Computed values

[rev-vdW-DF2] elementary step Al(N(CH₃)₂)(Cp)* → Al(Cp)* + N(CH₃)₂* on the Al/Ni termination of NiAl(110): Al-N distance in the transition state (breaking bond) = 2.98 Å, magnitude of the transition state's imaginary frequency (rigid slab) = 100 cm-1, net Bader charge on the adsorbate in the transition state = 0.04 e, zero-point correction to the forward barrier = -0.02 eV
[rev-vdW-DF2] the reaction Al(N(CH3)2)Cl* → AlCl* + N(CH3)2* on Al/Sc-terminated Al3Sc(111): Al-N distance in the transition state (breaking bond) = 3.17 Å, magnitude of the transition state's imaginary frequency (rigid slab) = 22 cm-1, net Bader charge on the adsorbate in the transition state = -0.71 e, zero-point correction to the forward barrier = -0.05 eV
[rev-vdW-DF2] N(CH₃)₂ group transfer from adsorbed Al(N(CH₃)₂)Cl₂ to the Al-terminated RuAl(100) surface leaving adsorbed AlCl₂: Al-N distance in the transition state (breaking bond) = 3.12 Å, magnitude of the transition state's imaginary frequency (rigid slab) = 147 cm-1, net Bader charge on the adsorbate in the transition state = -0.56 e, zero-point correction to the forward barrier = -0.06 eV
[rev-vdW-DF2] surface dissociation AlH(N(CH₃)₃)* → AlH* + N(CH₃)₃* on IrAl(110) with Al/Ir termination (remark: the saddle has no imaginary mode on a rigid slab): Al-N distance in the transition state (breaking bond) = 3.23 Å, net Bader charge on the adsorbate in the transition state = 1.16 e, zero-point correction to the forward barrier = -0.03 eV
[rev-vdW-DF2] surface dissociation Al(CH₂CHCH₂)(N(CH₃)₂)* → Al(CH₂CHCH₂)* + N(CH₃)₂* on CoAl(110) with Al/Co termination: Al-N distance in the transition state (breaking bond) = 3.37 Å, magnitude of the transition state's imaginary frequency (rigid slab) = 107 cm-1, net Bader charge on the adsorbate in the transition state = -0.35 e, zero-point correction to the forward barrier = -0.06 eV
[rev-vdW-DF2] reaction Al(Me-amd)(C2H5)2* → Al(C2H5)2* + Me-amd* on Al-terminated θ-CuAl2(001), Me-amd: N,N'-dimethylacetamidinate (remark: a lower path, on which other bonds change too, may exist; DFT didn't follow the whole path): Al-N distance in the transition state (breaking bond) = 3.33 Å, magnitude of the transition state's imaginary frequency (rigid slab) = 25 cm-1, net Bader charge on the adsorbate in the transition state = -2.10 e, zero-point correction to the forward barrier = -0.08 eV
[rev-vdW-DF2] formation of AlH₂* and N(CH₃)₂* from AlH₂(N(CH₃)₂)* on the Al₃Ti(110) surface terminated by Al atoms: Al-N distance in the transition state (breaking bond) = 2.94 Å, magnitude of the transition state's imaginary frequency (rigid slab) = 162 cm-1, net Bader charge on the adsorbate in the transition state = -1.36 e, zero-point correction to the forward barrier = -0.05 eV
[rev-vdW-DF2] Al(N(CH₃)₂)* decomposition to Al* and N(CH₃)₂* on aluminum-terminated Al₃Ta(110): Al-N distance in the transition state (breaking bond) = 2.88 Å, magnitude of the transition state's imaginary frequency (rigid slab) = 110 cm-1, net Bader charge on the adsorbate in the transition state = -0.64 e, zero-point correction to the forward barrier = -0.05 eV
[rev-vdW-DF2] breakup of surface-bound Al(N(CH₃)₂)F into AlF and N(CH₃)₂ adsorbates on aluminum-terminated gamma-TiAl(110): Al-N distance in the transition state (breaking bond) = 3.29 Å, magnitude of the transition state's imaginary frequency (rigid slab) = 75 cm-1, net Bader charge on the adsorbate in the transition state = -1.04 e, zero-point correction to the forward barrier = -0.04 eV
[rev-vdW-DF2] ligand dissociation step AlH₂(Me-amd)(ad) → AlH₂(ad) + Me-amd(ad) on ruthenium (0001), Me-amd: N,N'-dimethylacetamidinate: Al-N distance in the transition state (breaking bond) = 2.78 Å, magnitude of the transition state's imaginary frequency (rigid slab) = 111 cm-1, net Bader charge on the adsorbate in the transition state = 0.35 e, zero-point correction to the forward barrier = 0.00 eV
[rev-vdW-DF2] bond scission in adsorbed AlH₂(N(CH₃)₂) yielding the adsorbates AlH₂ and N(CH₃)₂ on the Mo(110) facet: Al-N distance in the transition state (breaking bond) = 2.46 Å, magnitude of the transition state's imaginary frequency (rigid slab) = 185 cm-1, net Bader charge on the adsorbate in the transition state = -0.32 e, zero-point correction to the forward barrier = -0.04 eV
[rev-vdW-DF2] the reaction Al(Me-amd)(C2H5)* → Al(C2H5)* + Me-amd* on Al/Rh-terminated RhAl(110), Me-amd: N,N'-dimethylacetamidinate: Al-N distance in the transition state (breaking bond) = 2.93 Å, magnitude of the transition state's imaginary frequency (rigid slab) = 47 cm-1, net Bader charge on the adsorbate in the transition state = 0.17 e, zero-point correction to the forward barrier = -0.01 eV